Computed values

Ba₂CuMgMn₂F₁₄ (P1̄) was studied in r2SCAN+U, where its B/G equals 2.16, its longitudinal sound velocity equals 4.44 km/s, its transverse wave speed c_T equals 2.37 km/s, its average acoustic velocity equals 2.65 km/s, its Debye temperature equals 334 K and its minimum lattice thermal conductivity κ_min equals 0.92 W m-1 K-1.

RaCeS₃ (Pnma) was studied in r2SCAN+rVV10, where its shortest Ce–S distance equals 2.69 Å and its shortest Ra–S distance equals 3.26 Å.

LiNdP4N8 (Pnma) was studied in DFT-r2SCAN, where its V_zz at the Li nucleus equals 0.085 ×10²¹ V/m², its electric field gradient asymmetry η at the lithium nucleus equals 0.76, its magnitude of C_Q(Li) equals 0.083 MHz and its maximum lithium nuclear quadrupole resonance (NQR) frequency equals 0.045 MHz.

Within DFT-r2SCAN, ZrIrPdCu (Pmmm) is found to have an elastic tensor component C11 of 297 GPa, an elastic tensor component C12 of 190 GPa, an elastic tensor component C13 of 136 GPa, an elastic tensor component C22 of 292 GPa, an elastic tensor component C23 of 145 GPa and an elastic tensor component C33 of 276 GPa.

ZrRh₆Al₅ (Cmmm) was studied in DFT-r2SCAN, where its volume equals 14.0 Å³/atom.

LaB₂C (R3̄m) was studied in DFT-r2SCAN, where its electron occupation of the 2p subshell per carbon atom equals 3.2 and its occupied C 2p band center relative to the Fermi level equals -4.50 eV.

Sr2Pt4Al3Ge (P-4m2) was studied in DFT-r2SCAN, where its volume-normalised absorption cross-section of a small spherical particle in water over 400–700 nm equals 28 μm²/μm³ and its volume-normalised absorption cross-section of a small spherical particle in water over 700–1350 nm equals 5.0 μm²/μm³.

Sr₂Pd₃Pt (R3̄m) was studied in DFT-r2SCAN, where its volume equals 20.1 Å³/atom.

Rh₅Sn₂Ge (Pbam) was studied in DFT-r2SCAN, where its imaginary dielectric function ε_2 (interband only) at 0.5 eV equals 41, its imaginary dielectric function ε_2 (interband only) at 0.75 eV equals 46, its imaginary dielectric function ε_2 (interband only) at 1 eV equals 45, its imaginary dielectric function ε_2 (interband only) at 1.25 eV equals 37, its imaginary dielectric function ε_2 (interband only) at 1.5 eV equals 33 and its imaginary dielectric function ε_2 (interband only) at 2 eV equals 24.

Na₂LiAlSb₂ (Ibam) was studied in DFT-HSE06, where its calculated band-gap energy equals 1.08 eV.

Y₂HfPt₂ (P4/mbm) was studied in DFT-r2SCAN, where its shortest Hf–Pt distance equals 2.70 Å and its shortest Y–Pt distance equals 2.96 Å.

BaLa₅S₆ (C2/m) was studied in r2SCAN+rVV10, where its avg. Bader charge (Ba) equals 1.24 e, its avg. Bader charge (La) equals 1.61 e and its avg. Bader charge (S) equals -1.55 e.

Within DFT-r2SCAN, BaNiPdGe₂ (I4̄m2) is found to have a width of the energy range where the principal components of Re ε differ in sign of 0.00 eV and a mean interband ε″ (800–2500 nm) of 18.

Within DFT-r2SCAN, BaPd₂Al (R3̄m) is found to have a heat of formation of -0.74 eV atom⁻¹.

Within DFT-r2SCAN, CrP₂O₈ (C2/c) is found to have a B/G of 1.01, a longitudinal sound velocity of 5.54 km/s, a transverse wave speed c_T of 3.62 km/s, an average acoustic velocity of 3.97 km/s, a Debye temperature of 505 K and a minimum lattice thermal conductivity κ_min of 1.3 W m-1 K-1.

CrNiRh₂ (P4/mmm) was studied in DFT-r2SCAN, where its shortest Cr–Rh distance equals 2.61 Å and its shortest Ni–Rh distance equals 2.61 Å.

Within DFT-r2SCAN, RhPtAl2 (I4/mmm) is found to have an elastic tensor component C11 of 322 GPa, an elastic tensor component C12 of 151 GPa, an elastic tensor component C13 of 173 GPa, an elastic tensor component C33 of 269 GPa, an elastic tensor component C44 of 106 GPa and an elastic tensor component C66 of 156 GPa.

Within DFT-r2SCAN, KTlMo₂O₈ (P3̄m1) is found to have an in-plane (ab) hole effective mass of 3.9 m₀ and a hole mass parallel to the c-axis of 7.8 m₀.

YCu4P2 (P42/mnm) was studied in DFT-r2SCAN, where its mean interband ε″ (800–2500 nm) equals 14.

Within DFT-r2SCAN, Na₄In₃RuO₈ (R3̄m) is found to have a convex hull distance ΔE_hull of 37 meV/atom, a cohesive energy E_c of 4.25 eV atom⁻¹ and a calculated density of 5.75 g/cc.

The 193Ir nuclear gamma resonance (NGR) spectrum of Ir₄PtIn₅ (P4/mmm) was studied in DFT-r2SCAN, where its mean isomer shift δ with respect to metallic iridium equals -1.33 mm/s.

SBr₄ (Ama2) was studied in r2SCAN+rVV10 shifted to the HSE06 gap, where its a-axis refractive index at 589 nm equals 3.39, its index of refraction for b-polarized light (589 nm) equals 2.78 and its RI at 589 nm (along c) equals 2.51.

Within DFT-r2SCAN, Li₇Nb₈O₂₄ (P1) is found to have a heat of formation of -2.73 eV atom⁻¹.

TlCdF₃ (R3c) was studied in DFT-r2SCAN, where its calculated smallest direct gap including spin–orbit coupling (SOC) equals 4.24 eV.